Crystal  Symmetry  Case  Functional  Result
La3CuAl5  P-62m  -  r2SCAN  ρ 4.71 g/cm3; energy above the lowest-energy combination of other phases 55 meV atom⁻¹; crystal binding energy relative to isolated atoms 4.18 eV per atom; DOS at the Fermi level 0.59 per eV per atom
Ta7Mo2Tl  P4/nmm  (001) surface  r2SCAN+rVV10  γ_surf 0.49 J m-2
rhombohedral AlRhF6 (aluminum rhodium fluoride)  R-3  -  r2SCAN  E_f -2.80 eV per atom
BaNiGa2  Cmcm  (001) surface, no spin  r2SCAN  vacuum work function 3.15 eV
trigonal HgF2 (mercury fluoride)  P-3m1  -  rev-vdW-DF2  net magnetization 0.00 μB/atom
La2Ni2In  Cmmm  -  PBE  ρ 7.23 g/cm3; energy above the lowest-energy combination of other phases -30 meV atom⁻¹; crystal binding energy relative to isolated atoms 4.52 eV per atom; DOS at the Fermi level 0.71 per eV per atom
rhombohedral Mg2Zr2Nb3B12 (magnesium zirconium niobium boride)  R-3m  (0001) slab  RPBE  E_ads(H) from RPBE -0.09 eV; CH3 adsorption energy (RPBE) 1.11 eV; DFT-RPBE adsorption energy of atomic hydrogen minus that of CH3 -1.20 eV
tetragonal LaBiO3 (lanthanum bismuth oxide)  P4/nmm  -  r2SCAN+D4  net magnetization 0.00 μB/atom
ATO-framework SiO2 at T = 330 K and P = 8 bar  -  -  PBE-D3(BJ)  excess energy over the quartz structure 8.5 kJ/mol per T
Al2O3: α-Al2O3 with 1 Hf and 1 Mg added, and 3 Al removed, in charge state −1, structure f4b146  -  -  Ours   (PBEsol)  E − E_initial 0.18 eV
trigonal PbHg2Zr4N3 (lead mercury zirconium nitride)  P-3m1  -  r2SCAN  cell volume per atom 16.8 Å^3/atom
triclinic NaSbAsF7  P1  -  r2SCAN  E_f -2.50 eV per atom
orthorhombic K2CaF4 (potassium calcium fluoride)  Pbam  ion: Ca, by: vacancy, directions: 1  r2SCAN+rVV10 (on a learned potential's structures, which DFT didn't relax again where its forces were small, with any size correction from that potential's own relaxations)  Ca migration energy Em (vacancy mechanism) 1.45 eV
monoclinic TlHf2Te4 (thallium hafnium telluride)  C2/m  -  r2SCAN+rVV10  E_f -0.82 eV per atom
tetragonal MgSb2As2  P41212  interstitial H atom  a hydrogen-like model (on r2SCAN's band mass)  donor energy level below the bottom of the conduction band 0.01 eV; min(ET − EV, EC − ET) for the deepest defect level 0.01 eV
tetragonal Th2Zn intermetallic  I4/mcm  (101) slab  PBE  γ_surf 1.21 J m-2